Simulation summary

When an O vacancy near the interface of SiO2 on 4H-SiC(11-20) (4.0 Å into the amorphous SiO2 from interface 2, at a site bonded to 2 Si) is calculated with TASK (remark: one site in one model; not converged with the cell's size; the same calculation in HSE06 missed its lab check), the effective correlation energy U (charge +1) is -0.80 eV.

We ran HSE06 (relaxed in HSE06) on low-density amorphous InGaZnO₄ (5.53 g/cm³) containing one interstitial O₂ molecule (mean across sites adjacent to voids) (remark: a learned potential made the glass; not checked against measurements, and a related check on crystals missed) and found that its effective correlation energy U is 0.19 eV.